DFT results

NaTaBr6 in C2/m, no. 12, ultrathin sheet, layer number N = 1
functional: vdW-DF-cx
remark: doubtful: it includes the strain energy of another functional's geometry
formation energy: -1.29 eV atom⁻¹

Zr8OsRu in P-1, no. 2
functional: DFT (PBEsol)
formation energy: -0.25 eV atom⁻¹